DFT (LDA) gives rhombohedral GeSb₂Se₄ (R3̄m, rhombohedral) (sheared by +2.25% between the [112̄0] and [0001] axes) a calculated VBM–CBM gap of 0.0 eV.
PBE0@PBE gives tetragonal Sn₅MgO₆ (P4mm, tetragonal) a calculated VBM–CBM gap of 1.5 eV.
DFT-PBE gives monoclinic MgCd₂ (C2/m, monoclinic) (under biaxial strain of -1% in the (001) plane) a calculated VBM–CBM gap of 0.0 eV.
DFT-PBEsol predicts that AuPb4 (Fd-3m) has a calculated VBM–CBM gap of 0.0 eV.
GLLB-SC predicts that monoclinic MgZnSe₂ (Cm, monoclinic) (uniaxial strain ε = +2.4% along [001]) has a calculated VBM–CBM gap of 3.2 eV.
DFT-PBEsol gives tetragonal ThCu₂Pb₂ (P4/nmm, tetragonal) a calculated VBM–CBM gap of 0.0 eV.
mBJ gives monoclinic CDA (P2₁/m, monoclinic) (uniaxial strain ε = +1% along [100]) a calculated VBM–CBM gap of 6.3 eV.
Measurements on Si0.5Ge0.5 (alloy, amorphous) find an optical gap of 1.43 eV (film, hydrogenated a-Si,Ge:H, about 50 at.% Ge, magnetron sputtered, Tauc plot). PBE0 gives wurtzite SiGe (P6₃mc, hexagonal) (under biaxial strain of +2.4% in the (101̄0) plane) a calculated VBM–CBM gap of 1.3 eV.
Experimentally, AuSn (P63/mmc) has a band gap of 0 eV (B8_1, a metal, no gap). revPBE predicts that delta-AuSn (P63/mmc) has a calculated VBM–CBM gap of 0.0 eV.
Measurements on SnSe2 (P-3m1) find a band gap of 1.0 eV. DFT-HSE06 predicts that 1T-tin(IV) selenide has a calculated VBM–CBM gap of 1.0 eV.
DFT-PBE gives a 2D form of germanium monotelluride (remark: doubtful: the gap is so narrow that the bands may be crossed or inverted) a calculated VBM–CBM gap of 0.1 eV.
MS2 gives cubic Ca₂AlBiO₆ (Fm3̄m, cubic) (external pressure of 6 GPa) a calculated VBM–CBM gap of 1.5 eV.
DFT-r2SCAN gives MnCoPd3Ni3 (P-4m2) (-1% biaxial strain in the (001) plane) a calculated VBM–CBM gap of 0.0 eV.
DFT-PBE gives monoclinic AgScSSe (Cc, monoclinic) a calculated VBM–CBM gap of 1.6 eV.
DFT (LDA) predicts that rhombohedral Ti₄HfCN₄ (R3m, rhombohedral) (under biaxial strain of -0.75% in the (0001) plane) has a calculated VBM–CBM gap of 0.0 eV.
As measured, unstrained ZnGeN2 (orthorhombic, Pna21) has a band gap of 3.3 eV (direct). HSE06@PBE predicts that orthorhombic zinc germanium nitride (Pna2₁, orthorhombic) (under biaxial strain of -2.4% in the (010) plane) has a calculated VBM–CBM gap of 3.2 eV.
DFT-PBE predicts that L12 yttrium trialuminide has a calculated VBM–CBM gap of 0.0 eV.
RPBE predicts that L12 PtAu3 (Pm-3m) has a calculated VBM–CBM gap of 0.0 eV.
HSE06@PBE predicts that rhombohedral Cs₂Al₂SO₃ (R3̄m, rhombohedral) (under biaxial strain of +0.75% in the (0001) plane) has a calculated VBM–CBM gap of 4.6 eV.
HSE06@PBE gives In3GaO6 (R3) (-1% biaxial strain in the (0001) plane) a calculated VBM–CBM gap of 3.0 eV.
HSE06@PBE gives rhombohedral AgLiCl₂ (R3̄m, rhombohedral) (uniaxial strain ε = +1% along [0001]) a calculated VBM–CBM gap of 4.1 eV.
DFT-PBE predicts that tetragonal strontium aluminum tantalate (P4/mmm, tetragonal) (external pressure of 6 GPa) has a calculated VBM–CBM gap of 1.0 eV.
LDA+U gives scacchite (MnCl2) (R-3m) (remark: not the ground state) a calculated VBM–CBM gap of 3.2 eV.
HSE03 predicts that tetragonal Hg₃S₂Te (I4/mmm, tetragonal) has a calculated VBM–CBM gap of 0.0 eV.
DFT-PBE predicts that trigonal YScInN₃ (P3m1, trigonal) has a calculated VBM–CBM gap of 1.2 eV.
rSCAN predicts that rhombohedral CuSn (R3̄m, rhombohedral) has a calculated VBM–CBM gap of 0.0 eV.
DFT-PBE predicts that orthorhombic Ba₃HfZr₂O₉ (Pmm2, orthorhombic) (lattice parameters set to Ba₃HfTi₂O₉ values) has a calculated VBM–CBM gap of 3.3 eV.
optB88-vdW gives trigonal ZrTiCl₆ (P3̄1m, trigonal) a calculated VBM–CBM gap of 0.0 eV.
DFT-r2SCAN gives elpasolite dipotassium sodium hexafluoroaluminate a calculated VBM–CBM gap of 8.2 eV.
HSE06@PBE predicts that orthorhombic WMo₃Te₈ (Pmm2, orthorhombic) (under biaxial strain of +1.6% in the (010) plane) has a calculated VBM–CBM gap of 1.0 eV.
In the lab, unstrained Se (grey (trigonal), P3121) shows a band gap of 1.8 eV. DFT (LDA) predicts that orthorhombic selenium (Pmma, orthorhombic) (under biaxial strain of +0.75% in the (010) plane) has a calculated VBM–CBM gap of 0.0 eV.
DFT-PBEsol predicts that ZrV4N5 (Immm) (-1.2% uniaxial strain along [100]) has a calculated VBM–CBM gap of 0.0 eV.